formula & symmetry & method & remark & mixing energy relative to MgSe and CaSe in the P63mc structure [meV atom⁻¹] \\
\hline
MgCaSe$_{2}$ & C2/m, monoclinic & MACE-MPA-0 (machine-learned potential) & doubtful: the cell and its end members may not have kept one structure & 46.31 \\
Mg$_{3}$CaSe$_{4}$ & Cm, monoclinic & r2SCAN & doubtful: the cell and its end members may not have kept one structure & 66.55 \\